First-principles data

Compound, Symmetry, Method, Result
B4 Pt1 Y1, I4/mmm, r2SCAN, Bader volume averaged over Y sites 13.6 Å³; Bader volume averaged over Pt sites 18.3 Å³; Bader volume averaged over B sites 8.7 Å³
N4 Sn1 Sr4, P-1, r2SCAN, Bader volume averaged over Sr sites 19.1 Å³; Bader volume averaged over Sn sites 16.9 Å³; Bader volume averaged over N sites 20.2 Å³
Hf1 Nb3, Immm, r2SCAN, Bader volume averaged over Hf sites 17.0 Å³; Bader volume averaged over Nb sites 19.6 Å³
As2 Cu1 Tm1, P4/nmm, r2SCAN, Bader volume averaged over Tm sites 14.8 Å³; Bader volume averaged over Cu sites 12.7 Å³; Bader volume averaged over As sites 22.4 Å³
C8H6Cl2HgN4, P2/c, r²SCAN+rVV10, Bader volume averaged over Hg sites 19.1 Å³; Bader volume averaged over C sites 8.9 Å³; Bader volume averaged over N sites 15.0 Å³; Bader volume averaged over H sites 5.7 Å³; Bader volume averaged over Cl sites 29.7 Å³
Ag1 Au1 Bi2 Sr2, P3m1, r²SCAN+rVV10, Bader volume averaged over Sr sites 20.4 Å³; Bader volume averaged over Ag sites 26.9 Å³; Bader volume averaged over Au sites 31.2 Å³; Bader volume averaged over Bi sites 38.3 Å³
Br5 Cu1 Li1 Na2, Cmc21, r²SCAN+U+rVV10, Bader volume averaged over Na sites 10.0 Å³; Bader volume averaged over Li sites 4.0 Å³; Bader volume averaged over Cu sites 12.8 Å³; Bader volume averaged over Br sites 36.3 Å³
Ca1 Ir1 Mg1, Pnma, r2SCAN, Bader volume averaged over Ca sites 13.8 Å³; Bader volume averaged over Mg sites 6.9 Å³; Bader volume averaged over Ir sites 41.4 Å³
La2 Pt6 Si1, P-3m1, r2SCAN, Bader volume averaged over La sites 18.4 Å³; Bader volume averaged over Pt sites 20.4 Å³; Bader volume averaged over Si sites 9.4 Å³
monoclinic barium carbonate, -, r2SCAN, Bader volume averaged over Ba sites 24.4 Å³; Bader volume averaged over C sites 3.5 Å³; Bader volume averaged over O sites 16.7 Å³
Ag1 Cu6, I4/mmm, r2SCAN, Bader volume averaged over Cu sites 11.8 Å³; Bader volume averaged over Ag sites 15.6 Å³
Br6 In1 Rb2 Sc1, R-3, r²SCAN+rVV10, Bader volume averaged over Rb sites 31.0 Å³; Bader volume averaged over Sc sites 10.4 Å³; Bader volume averaged over In sites 30.0 Å³; Bader volume averaged over Br sites 41.2 Å³
NiC4O4·6H2O, P21/c, r²SCAN+U+rVV10, Bader volume averaged over Ni sites 8.9 Å³; Bader volume averaged over H sites 1.6 Å³; Bader volume averaged over C sites 8.5 Å³; Bader volume averaged over O sites 16.0 Å³
Mg4PtCu2, R-3m, r2SCAN, Bader volume averaged over Mg sites 6.8 Å³; Bader volume averaged over Pt sites 31.9 Å³; Bader volume averaged over Cu sites 30.2 Å³
La4NiAu3, Pmm2, r2SCAN, Bader volume averaged over La sites 23.9 Å³; Bader volume averaged over Ni sites 24.4 Å³; Bader volume averaged over Au sites 31.0 Å³
Mo1 Pd9 Zn2, P4/mmm, r2SCAN, Bader volume averaged over Mo sites 13.1 Å³; Bader volume averaged over Pd sites 15.5 Å³; Bader volume averaged over Zn sites 11.5 Å³